Calculated properties

[WC] YRhPtSi2 (yttrium rhodium platinum silicide) (space group P4/nmm): DOS within ~0.4 eV of EF = 0.376 states/eV per atom
[DFT (r2SCAN)] Ta3B4 (tantalum boride) (space group Immm), Sc at the Ta position (Sc_Ta) (7-fold site), 1 out of 15: DOS within ~0.4 eV of EF = 0.233 states/eV per atom
[DFT-PBEsol] Nb7Ir6 intermetallic (space group R-3m), neutral interstitial N (N_i), simulation box of 52 atoms: DOS within ~0.4 eV of EF = 0.799 states/eV per atom
[DFT-PBEsol] Sc5Sn3 intermetallic (space group P63/mcm), neutral interstitial H (H_i), simulation box of 32 atoms: DOS within ~0.4 eV of EF = 0.731 states/eV per atom
[DFT (r2SCAN)] Mg2Ni3Si (magnesium nickel silicide) (space group R-3m), neutral antisite Mg on the Ni sublattice (Mg_Ni), simulation box of 24 atoms: DOS within ~0.4 eV of EF = 0.401 states/eV per atom
[hybrid DFT (HSE06)] Ba2Ti2O5 (barium titanium oxide) (space group P4/mmm), neutral antisite Ba on the Ti sublattice (Ba_Ti), simulation box of 36 atoms: DOS within ~0.4 eV of EF = 0.233 states/eV per atom
[DFT (r2SCAN)] rock-salt InP (space group Fm-3m), Ca substituting for In, 1 in 16: DOS within ~0.4 eV of EF = 0.466 states/eV per atom
[HISS] Rh2CuGe (rhodium copper germanide) (space group Fm-3m), Ir at the Rh position (Ir_Rh), 1 out of 16: DOS within ~0.4 eV of EF = 0.248 states/eV per atom
[optB88-vdW] CaMg2Cu2 intermetallic (space group I4/mmm), neutral Cu self-interstitial (Cu_i), simulation box of 25 atoms: DOS within ~0.4 eV of EF = 0.460 states/eV per atom
[DFT-PBEsol] Mg3RhPt2 intermetallic (space group P-3m1): DOS within ~0.4 eV of EF = 0.244 states/eV per atom
[DFT-PBEsol] BaMoF6 (barium molybdenum fluoride) (space group R-3): DOS within ~0.4 eV of EF = 0.519 states/eV per atom, spin polarization P close to the Fermi level = 100 %, largest atomic spin magnetic moment = 1.232 μB
[OFR2] Mo3Al2C (space group P4132), Cd substituting for Mo, 1 in 12: DOS within ~0.4 eV of EF = 0.590 states/eV per atom